crystal  symmetry  method  remark  isotropic aggregate V$_{S}$ [km/s]  Debye temperature derived from elastic moduli [K]
Nb$_{12}$Bi$_{3}$Sb  Fm-3, no. 202  PET-MAD-S 1.6 (machine-learned potential)  -  2.783  345.5
MgBeCd2Te4  Cm  PBEsol  -  1.777  189.7
Mg$_{3}$CdSn$_{2}$O$_{8}$  Pm, no. 6  PBEsol  -  3.487  510.0
CrTiHfN$_{3}$  P3m1, no. 156  PBEsol  not the ground state  4.302  666.6
Mg$_{2}$Ag$_{3}$PdAl$_{4}$  P1, no. 1  MACE-MPA-0 (machine-learned potential)  doubtful  2.150  276.9
CuInSnTe$_{2}$Se$_{2}$  P1, no. 1  PET-MAD-S 1.6+D3(BJ) (machine-learned potential)  -  1.748  188.3
CsRbAg$_{6}$Te$_{2}$S$_{2}$  Cm, no. 8  r2SCAN  -  1.218  124.3
Ta6PdPt  Pm-3  EAM (force field)  -  1.774  226.2
Ca$_{4}$GeTe$_{3}$S$_{2}$  P1, no. 1  PET-OMAD-S (machine-learned potential)  -  2.552  279.8
Al$_{2}$SiGeO$_{6}$  P31m, no. 157  SevenNet-l3i5 (machine-learned potential)  -  4.362  636.1
Cs$_{3}$K$_{3}$Te$_{2}$SSe$_{3}$  R3, no. 146  SevenNet-0 (machine-learned potential)  -  1.051  99.72
Ca$_{2}$Au$_{3}$InAl$_{2}$Ga$_{2}$  I2$_{1}$2$_{1}$2$_{1}$, no. 24  PET-OMat-S (machine-learned potential)  -  1.606  194.3
Ir$_{4}$P$_{5}$N$_{3}$  P1, no. 1  SevenNet-l3i5 (machine-learned potential)  -  2.270  320.2
Ta$_{2}$NiPd$_{3}$Au$_{2}$  C222, no. 21  EAM (force field)  doubtful: it relaxed to a cell whose proportions differ from the given one's by over 8%  1.107  148.4
ZrNbFe$_{2}$Co$_{2}$  Imm2, no. 44  PET-OMat-S (machine-learned potential)  -  2.827  394.7
Cd$_{3}$Zn$_{3}$S$_{2}$Te$_{2}$Se$_{2}$  Pm, no. 6  PET-OMAD-S (machine-learned potential)  -  1.898  214.7
Sc2Pb3Ge  Pm  PBEsol  -  1.859  216.1
Cd$_{3}$Zn$_{2}$TeSe$_{4}$  Cm, no. 8  PBEsol  -  1.821  203.8
In2ScAgPd2  I4mm  MACE-MPA-0 (machine-learned potential)  -  1.741  219.4
Zn4P2BrCl  I-4  AM05  -  2.084  245.4
Fe$_{4}$Co$_{5}$  I4/mmm, no. 139  PBEsol  -  3.433  514.6
BaAgBiTe$_{3}$  P2$_{1}$/m, no. 11  PBEsol  -  1.583  163.1
Ba$_{2}$La$_{2}$SbAs  Cmcm, no. 63  r2SCAN  -  1.726  173.3
Mg$_{2}$Al$_{3}$GaO$_{8}$  R-3m, no. 166  SG4  -  4.825  750.9
RbCdInI$_{4}$Br$_{2}$  C2, no. 5  MACE-MPA-0+D3(BJ) (machine-learned potential)  -  0.958  93.57
Ta4V4Ga3Ge  P2/m  r2SCAN  -  3.214  430.4
LiAgIn4Se6I2  P1  PET-MAD-S 1.6 (machine-learned potential)  -  1.520  161.0
Nb$_{2}$V$_{3}$Ru  Cmmm, no. 65  PET-OMAD-S (machine-learned potential)  -  2.588  356.4
V12MoWMn2  I4/mmm  PET-OMat-S (machine-learned potential)  -  2.034  290.1
TiTaNi$_{2}$Al$_{2}$Si$_{2}$  Pmm2, no. 25  PBEsol  -  3.134  437.3
La2AgAu  Pmn21  SevenNet-l3i5 (machine-learned potential)  -  1.093  120.7
CoRh3Ni4Cu6  Pm  PET-OMat-S (machine-learned potential)  -  2.793  404.9